K3BiPu3S8 in R-3m; r²SCAN+rVV10; local magnetic moment on Pu 4.51 μB
Cs3Rb4NaBr8 in R-3m; r²SCAN+rVV10 shifted to the HSE06 gap; lowest photon energy with direct absorption coefficient α_dir ≥ 1 μm⁻¹ 5.31 eV; theoretical absorption edge offset above E_g 0.02 eV; lowest photon energy with direct absorption coefficient α_dir ≥ 10 μm⁻¹ 6.18 eV; linear absorption coefficient (direct transitions, 589 nm) 0.00 per μm; ideal solar cell efficiency for a 0.5 μm thick absorber with direct absorption only 0.0 %
beta-Li3AsO4; DFT-r2SCAN; shear modulus G 40.9 GPa; elastic modulus 103 GPa; ν 0.26; D_calc 3.20 g/cm3; B 71.2 GPa; A^U 0.05 [experimental value: density 3.07 g/cm³ (orthorhombic, 288 K)]
TcCs2BrCl5 in I4mm; r²SCAN+rVV10; formation energy from the elements -1.72 eV per atom